crystal; case; method; mean Bader charge of Gd [e]; mean Bader charge of Zr [e]; mean Bader charge of Ta [e]; mean Bader charge of O [e]
polar orthorhombic (Pca21) ZrO2 with Gd on 6.25% of the cation sites and Ta on 6.25% of the cation sites; stress-free, one quasi-random Zr28Gd2Ta2O64 cell; r2SCAN+rVV10; 2.21; 2.69; 3.04; -1.34